GaAl4BN6 (Cm) (at 9 GPa) was studied in DFT (PBE), where its cell parameter a equals 11.11 Å, its lattice constant b equals 3.020 Å, its c equals 7.121 Å, its density ρ equals 3.917 g/cm3, its mean NN distance equals 1.774 Å and its shortest N–X distance (X in the first shell) equals 1.565 Å.